InGaAsSb (space group Pmm2), +0.75% biaxial strain in the (010) plane
functional: DFT (LDA)
energy relative to the unstrained structure: 1.112 meV/atom
mean in-plane stress σ∥ (positive = tensile): 0.844 GPa